DFT results

r2SCAN meta-GGA gives a neutral Ni-on-Mo antisite (6-fold site) in Mo9NiSi6 [C2] (32-atom cell, from the pure elements) a formation energy E_f of -0.8 eV. DFT-LDA gives a neutral Hf-on-Zn antisite in Hf4ZnInN2 [P-6m2] (32-atom cell, from the pure elements) (remark: doubtful: it includes the strain energy of another functional's geometry) a formation energy E_f of 0.6 eV.